First-principles data

LiZrCu4 [F-43m], shear strain of +1.5% between the [110] and [001] directions by PBEsol → near-Fermi-level density of states (DOS, window half-width ≈ 0.2 eV) 0.591 states/eV per atom, strain energy 0.618 meV/atom, tangential stress 0.987 GPa
vacancy-ordered double perovskite Cs2ZrBr6 [Fm-3m] by r2SCAN+D3(BJ) (remark: doubtful) → harmonic mean of the directional hole effective masses 1.279 m_0